Computed values

With r²SCAN with HSE06's shift, we obtain for amorphous Sn67In24Zn9 oxide (remark: a learned potential made the glass) a theoretical Tauc-plot optical bandgap of 2.24 eV and a n (λ = 633 nm) of 2.084.

Calculations on non-crystalline HfO2-Al2O3-Nb2O5-SiO2 (12.9 mol% Al2O3, 11 mol% SiO2 and 9.8 mol% Nb2O5, balance HfO2) with r²SCAN+rVV10 (remark: a learned potential made the glass) yield a density of 6.940 g cm⁻³, a Young's modulus of elasticity of 134 GPa, a mean coordination of the cations of 5.75, a bond length (mean) of 2.005 Å and an energy of formation of -3.40 eV per atom.

Calculations on amorphous Zn41Ga32In27 oxide with r²SCAN+rVV10 (remark: a learned potential made the glass) yield a density of 5.815 g cm⁻³, a Young's modulus of elasticity of 102 GPa, a mean coordination of the cations of 4.66, a bond length (mean) of 2.013 Å and an energy of formation of -1.77 eV per atom.

Calculations on a-Fe70B22Hf8 with r2SCAN (remark: a learned potential made the glass) yield a density of 8.332 g cm⁻³, a CN_avg of 12.0, a bond length (mean) of 2.499 Å and an energy of formation of -0.0177 eV per atom.

With r²SCAN+rVV10, we obtain for non-crystalline Ge37Se30Te28Sb5 (remark: a learned potential made the glass) a density of 5.078 g cm⁻³, a Young's modulus of elasticity of 23.5 GPa, a CN_avg of 2.79, a bond length (mean) of 2.568 Å and an energy of formation of -0.0663 eV per atom.

With r2SCAN, we obtain for non-crystalline Ge47S33Te20 (remark: a learned potential made the glass) a zero-frequency dielectric constant of 21.4.

Calculations on amorphous B51Al29Si20 oxide with r2SCAN (remark: a learned potential made the glass) yield a zero-frequency dielectric constant of 4.96.

With r2SCAN, we obtain for amorphous Hf52Zr39La9 oxide (remark: a learned potential made the glass) a zero-frequency dielectric constant of 21.4.

Calculations on non-crystalline Se59Sb32Ge9 with r²SCAN+rVV10 (remark: a learned potential made the glass) yield a density of 5.012 g cm⁻³, a Young's modulus of elasticity of 18.3 GPa, a CN_avg of 2.58, a bond length (mean) of 2.585 Å and an energy of formation of -0.186 eV per atom.

Calculations on amorphous Si87P13 oxide with r2SCAN (remark: a learned potential made the glass) yield a zero-frequency dielectric constant of 3.94.

With r²SCAN with HSE06's shift, we obtain for non-crystalline Si0.81B0.19O0.45N0.97 (remark: a learned potential made the glass) a theoretical Tauc-plot optical bandgap of 4.70 eV and a n (λ = 633 nm) of 1.853.

Calculations on non-crystalline Li2O/Na2O-doped SiO2 (15.3 mol% Li2O and 7.4 mol% Na2O) with r²SCAN+rVV10 (remark: a learned potential made the glass) yield a density of 2.305 g cm⁻³, a Young's modulus of elasticity of 63.5 GPa, a mean coordination of the cations of 4.06, a bond length (mean) of 1.825 Å and an energy of formation of -2.82 eV per atom.

With r2SCAN, we obtain for non-crystalline Te80Ge12Si8 (remark: a learned potential made the glass) a zero-frequency dielectric constant of 24.0.

With r²SCAN with HSE06's shift, we obtain for non-crystalline B2O3-Al2O3 (35 mol% Al2O3, balance B2O3) (remark: a learned potential made the glass) a theoretical Tauc-plot optical bandgap of 6.99 eV and a n (λ = 633 nm) of 1.518.

With r²SCAN with HSE06's shift, we obtain for non-crystalline In0.64Sn0.24Ga0.12O1.62 (remark: a learned potential made the glass) a n (λ = 633 nm) of 2.101.

Calculations on non-crystalline SnO2-Ga2O3-ZnO (23 mol% ZnO and 21.2 mol% Ga2O3, balance SnO2) with r²SCAN+rVV10 (remark: a learned potential made the glass) yield a density of 6.074 g cm⁻³, a Young's modulus of elasticity of 129 GPa, a mean coordination of the cations of 5.21, a bond length (mean) of 2.004 Å and an energy of formation of -1.81 eV per atom.

Calculations on amorphous Al53Ca47 oxide with r2SCAN (remark: a learned potential made the glass) yield a zero-frequency dielectric constant of 9.80.

Calculations on amorphous Si72Ca28 oxynitride with 17% N with r²SCAN with HSE06's shift (remark: a learned potential made the glass) yield a theoretical Tauc-plot optical bandgap of 5.73 eV and a n (λ = 633 nm) of 1.652.

With r2SCAN, we obtain for non-crystalline Se54Ge32As14 (remark: a learned potential made the glass) a zero-frequency dielectric constant of 12.1.

Calculations on non-crystalline Ge45Se30Te18In7 with r²SCAN with HSE06's shift (remark: a learned potential made the glass; this method failed a lab check: Tauc gap, between like materials) yield a theoretical Tauc-plot optical bandgap of 0.439 eV.

Calculations on non-crystalline In2O3-Ga2O3-WO3 (26.1 mol% WO3 and 25.2 mol% Ga2O3, balance In2O3) with r²SCAN with HSE06's shift (remark: a learned potential made the glass) yield a theoretical Tauc-plot optical bandgap of 3.35 eV and a n (λ = 633 nm) of 2.036.

With r2SCAN, we obtain for amorphous Ta65Al27Ti8 oxide (remark: a learned potential made the glass) a zero-frequency dielectric constant of 14.3.

Calculations on non-crystalline Hf0.58Y0.33Si0.09O1.29N0.36 with r2SCAN (remark: a learned potential made the glass) yield a zero-frequency dielectric constant of 19.7.

With r²SCAN with HSE06's shift, we obtain for non-crystalline ZrO2-Al2O3-HfO2-SiO2 (29.2 mol% HfO2, 17 mol% Al2O3 and 16.4 mol% SiO2, balance ZrO2) (remark: a learned potential made the glass) a theoretical Tauc-plot optical bandgap of 5.39 eV and a n (λ = 633 nm) of 1.923.